α-LiH2N, C_N, 25% C doping | HSEsol | calculated highest occupied to lowest unoccupied eigenvalue gap 2.807 eV | cell spin magnetic moment 1 Bohr magnetons | highest spin moment of any atom 0.407 Bohr magnetons
Si5Ge3 (P-43m) | LDA | E_form 0.0 eV/atom
H4 Li4 Rh1 (001) (I4/m, #87), 4.0-Å-thick slab | revPBE | DOS within ~0.2 eV of E_F 0.237 states/eV per atom
Au1 In2 (Fm-3m, #225) | r²SCAN | DOS within ~0.2 eV of E_F 0.335 states/eV per atom | mean Fermi speed 11.97 10⁵ m/s
Li1 Na1 O6 Ta2 (R3, #146) | MACE-MPA-0 (machine-learned potential) | mean atomic volume 12 Å³/atom
Ge1 O8 Si2 Zr1 (P2/m, #10) | PBEsol | mean electronic dielectric constant ε_∞ 4.363
S2 Sn1 Te2 Zr1 (P3m1, #156), Sn_Te^{0} (next to 3 Sn), 24-site supercell | LDA | DOS within ~0.4 eV of E_F 0.356 states/eV per atom
ordered Ta0.75Nb0.25C (Pm-3m, #221) | PET-OMAD-S (machine-learned potential) | bulk modulus B 299 GPa
IrO2 (iridium oxide) (P42/mnm, #136), (001) surface, 7.9-Å-thick slab | PBEsol | E_surf 2.8 J/m^2
ordered GaSe0.75S0.25 (P3m1, #156), Zn_Ga (site 3 of 4), 1 in every 16 substituted | SevenNet-l3i5+D3(BJ) (machine-learned potential) | substitution energy E_sub 0.7 eV
In1 N5 Sc3 Y1 (R3m, #160), O_N (site 4 of 5), 1 in every 15 substituted | MACE-MPA-0 (machine-learned potential) | substitution energy E_sub -3.0 eV
W (tungsten) (Im-3m, #229), (111) surface, 7.3-Å-thick slab | LDA (VWN) | DOS within ~0.2 eV of E_F 0.869 states/eV per atom
ZrO2 (zirconia) (Pca21, #29), (010) surface, 10.1-Å-thick slab | r²SCAN | ionization energy 7.3 eV
S8 Sn3 Ti1 (R-3m, #166), V_S^{0} (next to 3 Sn), 24-atom cell, chemical potentials of the pure elements | PBEsol | formation enthalpy 1.1 eV
Hf1 O5 W1 (Pm, #6) | SCAN (remark: doubtful: the average over energy may be far from the value at the Fermi level itself, and can even change the other way) | DOS within ~0.4 eV of E_F 0.021 states/eV per atom
ordered GaSe0.5S0.5 (C2/m, #12), 2D sheet, 2-layer-thick film | r2SCAN+rVV10 | harmonic average of the effective mass of holes over crystal directions 3.787 m_0
wolframite-type magnesium tungstate (001), 7.5-Å-thick slab | PBE | calculated smallest direct gap 2.934 eV [lab value: bulk MgWO4 (wolframite, P2/c): band gap 4.06 eV (direct, optical absorption)]
Ca1 Si1 Te3 (R3m, #160) | optB88-vdW | mean atomic volume 30 Å³/atom
Hf1 S1 Se1 (P21/m, #11), 2D sheet, 2-layer-thick film | PBE+D3(BJ) (remark: doubtful: the result may have an error that comes from the set-up or the analysis) | CBM effective mass 0.38 m_0
Mo1 Si4 Ti1 (110) (F222, #22), 4.0-Å-thick slab | LDA | E_surf 2.2 J/m^2
Cu2ZnSnS4 (I-42m), neutral S vacancy, 32-atom cell, from the pure elements | MACE-MPA-0+D3(BJ) (machine-learned potential) | formation enthalpy 2.1 eV
Ni1 W3 (111) (Pm-3m, #221), 8.9-Å-thick slab | PBEsol | DOS within ~0.2 eV of E_F 1.111 states/eV per atom
Ni5 Zr1 (F-43m, #216), Cu_Ni (16-fold site), 1 in every 20 substituted | r²SCAN (remark: doubtful) | DOS within ~0.4 eV of E_F 0.871 states/eV per atom
Ag1 Al3 Cu2 (100) (C2, #5), 4.5-Å-thick slab | r²SCAN (remark: doubtful) | DOS within ~0.2 eV of E_F 0.408 states/eV per atom